r2SCAN gives diffusion of interstitial P in CoSi₂ (#225) (kick-out geometry at rest (P replaces Co, which is ejected), at the highest saddle point of 3D diffusion, nearest neighbours 3 Si + 3 Co, Si host atoms relaxed off their sites) a vibrational energy ħω of P in the fixed host (lower of two modes across the path) of 48 meV and a vibrational energy ħω of P in the fixed host (higher of two modes across the path) of 63 meV.
B3LYP-D4/C-PCM with no outer waters gives aqueous [CeF3(OH)(H2O)3] (pentagonal bipyramidal, singlet) a shortest bond length from Ce to F of 2.142 Å, a longest bond length from Ce to F of 2.155 Å, a bond length from Ce to hydroxide of 2.144 Å, a shortest bond length from Ce to water of 2.547 Å and a longest bond length from Ce to water of 2.597 Å.